compound, space group, functional, saturation magnetization [T]
Ba3SrRhO6, "R-3c, rhombohedral", r2SCAN, 0.063
Tutton salt Tl2Cu(SO4)2·6H2O, -, r2SCAN+U, 0.035